First-principles data

Al5NbTi2 [Pmm2] by MACE-MPA-0 (machine-learned potential) (remark: without LO-TO splitting) => ω_max(Γ) 351 cm-1
Sn3InAu4 [Pmm2], fixed Au4AgSn3 cell by PET-MAD-S 1.6 (machine-learned potential) (remark: without LO-TO splitting) => ω_max(Γ) 178 cm-1